When the gas-phase dissociation TaPhF4 → TaPhF3 + F is calculated with PBE0-D3(BJ)//ωB97X-D3(BJ) (remark: not checked against measurements), the bond dissociation energy at 0 K is 6.00 eV.
When MoO2Cl2 adsorbed on a full inhibitor layer of aniline (bound by aniline → C6H6N* + ½ H2; 2.0 per nm²), less one molecule per cell, on bare W(110) (1.48 nm² cell) is calculated with transition-state theory on rev-vdW-DF2//r2SCAN+rVV10 (remark: not checked against measurements; with estimated vibrations), the Arrhenius activation energy of molecular desorption (400 °C) is 4.37 eV, the log10 of the rate constant of molecular desorption in s⁻¹ (250 °C) is -24.1, the log10 of the rate constant of molecular desorption in s⁻¹ (400 °C) is -14.7 and the log10 of the rate constant of molecular desorption in s⁻¹ (550 °C) is -8.7.
We ran scalar-relativistic CCSD(T) on an isolated system of one neutral lithium atom and one neutral gold atom (lowest electronic state found, head-on collision, by centre-of-mass energy) (remark: not checked against measurements) and found that its distance of closest approach (at 1 eV) is 1.520 Å, its distance of closest approach (at 3 eV) is 1.425 Å, its distance of closest approach (at 10 eV) is 1.237 Å, its distance of closest approach (at 30 eV) is 1.013 Å, its distance of closest approach (at 100 eV) is 0.756 Å and its distance of closest approach (at 300 eV) is 0.545 Å.
When a vacancy of Si in alpha-quartz SiO2 [P3221] (net spin 1 μB at charge -3 and 0 μB at charge -4, in a metastable form at charge -3) is calculated with HSE06 (remark: an unsure charge correction; such values missed their lab check), the emission width at 0 K (electron capture at charge -3) is 0.69 eV and the emission width at 0 K (hole capture at charge -4) is 0.54 eV.
When the gas-phase dissociative electron attachment e⁻ + RuCp(SiH3)(CO)2 → Ru(SiH3)(CO)2⁻ + Cp is calculated with r2SCAN-D4//ωB97X-D3(BJ) (remark: not checked against measurements), the thermochemical threshold energy at 0 K is 2.27 eV.
When the etch step (*Si)SiF3 + F(g) → *Si• + SiF4(g) (F• breaking the last Si-Si back bond; once the site has reacted with 2 F2) on Si(100)-(2×1) slab fully F-capped at the dimers, one F per dimer atom (1.18 nm² cell) is calculated with RPBE//r2SCAN+rVV10 (remark: r2SCAN+rVV10 missed its lab check on barriers; its electronic state is in doubt; no saddle was found; semilocal DFT tends to lower or remove radicals' barriers), the overall barrier (largest rise from any state to a later one, desorption included) is 0.00 eV.
When an O atom (bonded to 2 Ga and 1 Zn; 3.25 Å from the defect) at interstitial H (charge -1; as a hydroxyl; nearest metals Zn at 2.5 Å, Ga at 2.6 Å, Zn at 2.6 Å, Zn at 2.6 Å and Zn at 2.6 Å) in amorphous Ga-Zn oxide (Ga:Zn = 1:1) is calculated with r²SCAN (remark: not checked against measurements; a learned potential made the glass; it may ionize in a larger cell; metals trap two of the electrons, and in HSE06 such forms are almost never as stable as charge +1; includes a lasting rearrangement of the glass; without the cell's charged background, about 0.2 eV higher per unit of positive charge; with the core hole its sign may differ), the initial-state O 1s binding-energy shift (relative to its element's mean in the defect-free film) is 0.04 eV and the initial-state O 1s binding-energy shift (relative to the same atom without the defect) is -0.30 eV.
We ran CCSD(T)//ωB97X-D3(BJ) on the dissociation of MoClBr into MoCl and Br in the gas phase (remark: not checked against measurements) and found that its bond dissociation energy at 0 K is 3.31 eV.
When a Zn atom (bonded to 4 O; 3.64 Å from the defect) at interstitial H (charge +1; as a hydroxyl; nearest metals Zn at 2.4 Å, Zn at 2.5 Å, Zn at 2.5 Å, Zn at 2.6 Å and Zn at 2.7 Å) in amorphous In-Zn oxide (In:Zn = 1:5) is calculated with r²SCAN (remark: not checked against measurements; a learned potential made the glass; includes a lasting rearrangement of the glass; without the cell's charged background, about 0.2 eV higher per unit of positive charge; with the core hole its sign may differ), the initial-state Zn 1s binding-energy shift (relative to its element's mean in the defect-free film) is 0.05 eV and the initial-state Zn 1s binding-energy shift (relative to the same atom without the defect) is 0.25 eV.
When a vacancy of N next to a vacancy of Si in Si2N2O [Cmc21] (charge +1, spin 1, about C1 symmetry) is calculated with r2SCAN on HSE06 geometries, the net spin on all the N atoms is 1.77 electrons, the net spin on all the O atoms is 0.18 electrons and the net spin on all the Si atoms is 0.05 electrons.
We ran HSE06 on interstitial H in tetragonal PbTiO3 [P4mm] and found that its distance from the H atom to its nearest neighbour, O (charge +1) is 0.97 Å, its distance from the H atom to its nearest neighbour, O (charge 0) is 0.97 Å and its distance from the H atom to its nearest neighbour, Ti (charge -1) is 1.66 Å.
When an O atom (bonded to 2 In, 1 Ga and 1 Zn; 3.48 Å from the defect) at interstitial H (charge +1; as a hydroxyl; nearest metals In at 2.7 Å, Zn at 2.8 Å, In at 2.8 Å, In at 3.1 Å and In at 3.1 Å) in amorphous InGaZnO4 (cooled at 270 K/ps) is calculated with HSE06 on r2SCAN geometries (remark: such values missed their lab check; a learned potential made the glass; includes a lasting rearrangement of the glass), the quadrupole coupling C_Q of ¹⁷O is -3.12 MHz.
When wurtzite-phase ZnO ((0001) film at -3% biaxial strain, lowest unconstrained path found for polarization reversal in 48 formula units) is calculated with r2SCAN+rVV10 (remark: not checked against measurements), the switching barrier is 85.6 meV per formula unit.
We ran HSE06 on P on N's site in wurtzite AlN [P63mc] (charge +3, spin 1/2, about C1 symmetry, nucleus: Al with 3 N at 1.82 to 1.87 Å and 1 P at 2.22 Å, 2.22 Å from the atom with the most spin) (remark: a lower, rearranged state exists; the isotropic part lacks core polarization) and found that its principal ²⁷Al hyperfine value (smallest in size) is -13.7 MHz, its principal ²⁷Al hyperfine value (middle in size) is -13.8 MHz and its principal ²⁷Al hyperfine value (largest in size) is -14.3 MHz.
We ran r²SCAN on wurtzite AlN co-doped with Zn (16.7% of cation sites) and Si (16.7% of cation sites) ((0001) film at -3% biaxial strain, one quasi-random Al32Zn8Si8N48 cell, single domain) (remark: the same calculation in r2SCAN+rVV10 missed its lab check) and found that its piezoelectric constant d33,f of a clamped film (along its normal) is 1.50 pm/V.
We ran PBE0-D3(BJ) on the gas-phase reaction In(OH)2 → In(OH) + OH (remark: not checked against measurements) and found that its bond dissociation enthalpy at 298 K is 173.2 kJ/mol and its reaction entropy at 298 K and 1 bar is 133 J/(mol K).
When the reaction Li* + F* + Zn(C2H5)2(g) → Li vacancy + Li(C2H5)(g) + ZnF(C2H5)(g) at a top Li atom (originally bonded to 5 F) on LiF surface with (100) orientation (1.18 nm² cell) is calculated with rev-vdW-DF2//r2SCAN+rVV10 (remark: r2SCAN+rVV10 missed its lab check on which materials etch), the overall reaction energy per atom removed is 5.32 eV.
We ran RPBE on P substituting for Co at the coincidence interface of Si-terminated CoSi2(111) with Ti(0001) (one solute atom per 0.86 nm², matched at 7:12 surface cells, rotated by 10.9°, Ti strained by -2.2% and -2.2%) (remark: the same calculation in r2SCAN missed its lab check; an idealized interface, with no sites tried inside the Ti; the partner has distorted; the fracture surfaces are metastable; the interface was relaxed in a higher electronic state; the conductor would break within itself first) and found that its Rice-Wang change in the work of separation per solute atom (negative if embrittling) (solute on the CoSi2 fracture surface) is -1.17 eV.
We ran B3LYP-D4/C-PCM on the third transition state in the aqueous cleavage of the Ge-O bond of Ge(OH)3-OGe(OH)3 (a cluster model of GeO2) by HF with H3O⁺ (3 further explicit waters, etchant at 1 mol/L, its parts already together, associative path; at this point: Ge-O breaks) and found that its Ge-O distance (bond to the leaving group) is 2.706 Å and its magnitude of the imaginary frequency is 36 cm-1.
When brittle cleavage parallel to the (01-12) crystallographic plane of SiC [P6_3mc] (4H polytype, a cut that shares one atomic plane's atoms between the two sides, with C outermost on both sides) is calculated with r2SCAN+rVV10 on r2SCAN geometries (remark: not checked against measurements; may depend on the slab's thickness), the relaxed work of separation (both faces together, in the 1×1 cell) is 7.36 J/m².
We ran HSE06 on r2SCAN geometries on an O atom (bonded to 2 In and 2 Zn; 3.27 Å from the defect) at interstitial H (charge +1; as a hydroxyl; nearest metals Zn at 2.3 Å, Zn at 2.4 Å, Zn at 2.8 Å, In at 2.9 Å and Zn at 2.9 Å) in amorphous In-Ga-Zn oxide (In:Ga:Zn = 4:2:3) (remark: such values missed their lab check; a learned potential made the glass) and found that its quadrupole coupling C_Q of ¹⁷O is 2.10 MHz.
We ran scalar-relativistic r2SCAN on an isolated system of one neutral nitrogen atom and one neutral titanium atom (lowest electronic state found, spin-unrestricted) and found that its expectation value of S² (0.8 Å apart) is 3.75, its expectation value of S² (0.9 Å apart) is 0.75, its expectation value of S² (1 Å apart) is 0.75, its expectation value of S² (1.1 Å apart) is 0.75, its expectation value of S² (1.2 Å apart) is 0.75 and its expectation value of S² (1.3 Å apart) is 0.75.
When Mo(CH3NCH2)* dissociation to Mo* + CH3NCH2* over the Si-terminated tetragonal MoSi2(112) slab is calculated with harmonic transition-state theory on optB88-vdW//rev-vdW-DF2 (remark: the same calculation in rev-vdW-DF2 missed its lab check on barriers; no saddle was found on the path), the log10 of the forward rate constant in s⁻¹ (200 °C) is -0.4, the log10 of the forward rate constant in s⁻¹ (300 °C) is 2.3, the log10 of the forward rate constant in s⁻¹ (400 °C) is 4.2 and the log10 of the backward rate constant in s⁻¹ (300 °C, per site at unit coverages) is 9.0.
When an O atom (bonded to 2 Si at 1.60 to 1.67 Å with an angle of 151°; 4.0 Å from the defect's centre; 0.9 Å into the amorphous SiO2 from the interface) at interstitial H (charge -1; 3.0 Å into the Si from the interface) in a stack of Si(111)–SiO2 interface is calculated with PBEsol ΔSCF on HSE06 geometries (remark: atoms' shifts narrowly missed their lab check; one small model of the interface), the core-level O 1s binding-energy shift (relative to the same atom without the defect) is -0.49 eV, the initial-state part of the O 1s shift (relative to the same atom without the defect) is -0.47 eV and the final-state (screening) part of the O 1s shift (relative to the same atom without the defect) is -0.02 eV.
When D019 Al3Y(0001) under a thin melt-quenched SiO2 layer (layer of 39 atoms per nm², mean of 2 samples, 137 Å² surface cell) is calculated with r²SCAN (remark: a learned potential made the layer), the mean Al-O bond length between added atoms and the substrate is 1.83 Å, the mean Al-Si bond length between added atoms and the substrate is 2.58 Å, the mean Y-O bond length between added atoms and the substrate is 2.34 Å and the mean Y-Si bond length between added atoms and the substrate is 2.97 Å.
We ran optB88-vdW//rev-vdW-DF2 on the conversion of cyclo[C(CHCH3)CHCHCHCH]* to cyclo[C(CHCH2)CHCHCHCH]* + H* over IrSi(011) (Si-terminated, axes chosen so that b < a < c) (remark: the same calculation in rev-vdW-DF2 missed its lab check) and found that its activation barrier from the adsorbed reactant is 1.27 eV and its energy of the transition state relative to the gas-phase reactant is -0.91 eV.
We ran ωB97M-V/SMD//B3LYP-D4 on the second transition state in the aqueous oxidation of the Si-H bond of SiH(GeH3)F-H (a cluster model of SiGe) by peracetic acid (3 further explicit waters, etchant at 1 mol/L, multistep oxidation; at this point: H-O forms, Si-H breaks, O-O breaks and H transfer) and found that its Si-H Wiberg bond order (bond to the leaving group) is 0.62, its intrinsic atomic orbital charge on the central Si is 1.05 e and its intrinsic atomic orbital charge on the leaving H is -0.19 e.
We ran optB88-vdW//rev-vdW-DF2 on SiH3 adsorbed on the Si-terminated (111) face of CoSi2 after preadsorption of 3.6 CO species per nm² (1.12 nm² cell) (remark: the same calculation in rev-vdW-DF2 missed its lab check on clean surfaces) and found that its formation energy (against SiH4(g) and H2(g)) is -0.52 eV and its change in adsorption energy from the clean surface (positive if weaker) is 0.29 eV.
We ran r²SCAN on an In atom (neighbours O at 2.15, 2.16, 2.18, 2.20, 2.22 and 2.27 Å; nearest metal In at 3.04 Å; 5.94 Å from the defect) at an O vacancy holding one H (charge 0; as H on metal; the missing O was bonded to 3 In and 1 Zn; nearest metals Zn at 2.1 Å, In at 2.1 Å, In at 2.2 Å, In at 2.4 Å and In at 3.4 Å) in amorphous ternary oxide containing indium and zinc in a mole ratio of 5 to 1 (remark: a learned potential made the glass; it may ionize in a larger cell; this form is never the stable one in HSE06) and found that its net s spin on the atom (in its PAW sphere) is 0.002 electrons, its net p spin on the atom (in its PAW sphere) is 0.000 electrons and its net d spin on the atom (in its PAW sphere) is 0.000 electrons.
When the gas-phase dissociative ionization e⁻ + Si(O)MeF → Si(O)Me + F⁺ + 2 e⁻ is calculated with ωB97M-V//ωB97X-D3(BJ) (remark: not checked against measurements), the thermochemical threshold energy at 0 K is 23.86 eV.
When MoO2Cl2 adsorbed on a full inhibitor layer of HCOOH (bound by HCOOH + OH* → CHO2* + H2O; 4.5 per nm²) on amorphous Al2O3 with 7.2 OH/nm² (1.11 nm² cell) is calculated with transition-state theory on optB88-vdW//r2SCAN+rVV10 (remark: not checked against measurements; one patch of a glass that a learned potential made; the slab has a lower form; with estimated vibrations), the Arrhenius activation energy of molecular desorption (400 °C) is 1.04 eV, the log10 of the rate constant of molecular desorption in s⁻¹ (250 °C) is 7.8, the log10 of the rate constant of molecular desorption in s⁻¹ (400 °C) is 10.1 and the log10 of the rate constant of molecular desorption in s⁻¹ (550 °C) is 11.5.
When the etch step (*Ge)2GeCl2 + HCl(g) → (*Ge)GeCl3 + *GeH (HCl breaking the Ge-Ge back bond; once the site has reacted with 1 HCl) on Ge(100)-(2×1) slab fully Cl-capped at the dimers, one Cl per dimer atom (1.28 nm² cell) is calculated with transition-state theory on HSE06-D3(BJ)//r2SCAN+rVV10 with a ωB97M-V cluster correction (remark: r2SCAN+rVV10 missed its lab check on barriers; includes the strain of a crowded layer), the log10 of the rate of crossing the barrier in s⁻¹ (from the gas at 1 Torr, per free site, 25 °C) is -26.0, the log10 of the rate of crossing the barrier in s⁻¹ (from the gas at 1 Torr, per free site, 250 °C) is -13.6, the log10 of the rate of crossing the barrier in s⁻¹ (from the gas at 1 Torr, per free site, 600 °C) is -6.9, the log10 of the rate constant of crossing the barrier in s⁻¹ (from the adsorbed state, 25 °C) is -19.9 and the log10 of the rate constant of crossing the barrier in s⁻¹ (from the adsorbed state, 250 °C) is -6.6.